formula, space group, system, experimental value, theory, remark, result
LaIrAs2, -, "film with its surfaces parallel to the (11-20) planes, slab thickness of about 10 Å, indexed in the ordered cell, La atoms nearest the surface replaced with Ce", -, DFT-PBEsol, -, magnetization M 0.09 μB per atom
Mg3Zr, No. 123, "neutral H interstitial defect (H_i), zirconium-rich, 32 atoms/cell", -, PET-MAD-S 1.6 (machine-learned potential), -, energy of formation -0.73 eV
InAu3, No. 225, -, -, WC, doubtful: the cell and its end members may not have kept one structure, alloy formation energy referenced to the Im-3m phases of gold and indium -114.8 meV/atom
delafossite CuGaO2, R-3m, "Mo substituting for Ga, 14.3% Mo", -, PBEsol+SOC, -, net spin magnetic moment per cell 2.994 Bohr magnetons; maximum site-projected spin moment 2.373 Bohr magnetons; magnitude of the largest atomic orbital magnetic moment 0.058 Bohr magnetons
Pt7Ag6, R-3m, "(10-11) surface, 4.5 Å film", -, EAM (force field), -, E_surf 1.68 J/m2
BaZrO3 (barium zirconate), No. 140, -, "BaZrO3 (cubic perovskite, Pm-3m): band gap = 5.3 eV", AM05, -, calculated maximum gap around the Fermi energy 3.061 eV; calculated energy separation between the highest filled and lowest empty states 3.061 eV
CoAl7, No. 10, "Ge-on-Al substitution (Ge_Al) (site 2 of 5), with 3.57% germanium", -, DFT-PBEsol, -, DOS near EF (about ±0.4 eV) 0.459 states/eV per atom
ordered RbAsS0.5Se1.5, No. 1, "neutral S self-interstitial (S_i), 32-atom cell, μi = μi(pure element)", -, r²SCAN+rVV10, -, energy of formation 0.28 eV
YSc2Ni3, No. 123, "(110) facet, 9.0 Å thick", -, optPBE-vdW, -, DOS near EF (about ±0.2 eV) 0.704 states/eV per atom
Nb2Co7, No. 12, -, -, DFT-r2SCAN, doubtful; without LO-TO splitting, maximum zone-center phonon frequency (no LO-TO splitting) 382 cm^-1
Mg2ZnSn5O8, Pmm2, "In substituting for Mg (site 2 of 2), 1 in 4", -, B3PW91, doubtful, net spin magnetic moment per cell 0.250 Bohr magnetons; maximum site-projected spin moment 0.021 Bohr magnetons
HfZrSn2Se8, P-1, -, -, r²SCAN+D3(BJ), -, bulk modulus B 31 GPa
ordered AgCl0.5Br0.5, No. 42, "(100) facet, 11.2 Å thick", -, AM05, -, calculated band-gap energy 1.93 eV
MgGaAlSe2Te2, No. 5, -, -, DFT-r2SCAN, -, effective mass of electrons 0.32 m_0
Sr2YAsO6, R-3, -, -, M11, -, calculated maximum gap around the Fermi energy 11.60 eV; calculated energy separation between the highest filled and lowest empty states 11.60 eV
Ta2AlO6, No. 136, "(100) facet, 7.0 Å thick", -, DFT-PBEsol, -, E_surf 1.17 J/m2